Calculations on Sc_Si–Si_C in 4H-SiC (space group P63mc, No. 186) (lowest-energy structure taken separately for each charge) with HSE06 (remark: its two charges lie on unlike sites or axes; not checked against measurements) yield a transition level above the valence band top at -2% biaxial strain in the (001) plane (+1/0) of 1.802 eV and a transition level above the valence band top at -1% strain under uniaxial stress along [100] in the most favourable orientation (+1/0) of 1.146 eV.